First-principles data

With HSE06 without dispersion (on r²SCAN+rVV10's structures), we obtain for TiTe5 (Cmcm) (scheme: MBD-FI, parts: layers) a HSE06 exfoliation energy without dispersion correction of 0.0 meV/Å².